DFT results

| Compound | Space group | System | Functional | Heat of formation [eV atom⁻¹] | expt. |
|---|---|---|---|---|---|
| NaTl2ScF6 (sodium thallium scandium fluoride) | Fm-3m | - | DFT-r2SCAN | -3.13 | - |
| strontium hydroxide (Sr(OH)2) | P6_3mc | - | r2SCAN+rVV10 | -1.89 | Sr(OH)2 (Pnma): formation enthalpy -968.89 kJ/mol (single crystal, 298.15 K, evaluated value, derived via liquid data, dissociation pressure) |
| Ca2PH | Fd-3m | - | DFT-PBE | -0.80 | - |
| NaCo2O4H | P2_1/m | NSP calculation | DFT-r2SCAN | -1.42 | - |
| Th-Pt-In compound Th2Pt2In | P4/mbm | - | DFT-PBE | -1.10 | - |
| calcium fluoride (CaF2) | P-62m | - | DFT-PBE | -3.85 | CaF2 (α, Fm-3m): formation enthalpy -1220.2 kJ/mol (298 K) |
| Ra-Hg-Bi compound Ra2HgBi2 | Cmc2_1 | - | r2SCAN+rVV10 | -0.81 | - |
| SrMg2N2 (strontium magnesium nitride) | P-3m1 | - | HSEsol | -0.80 | - |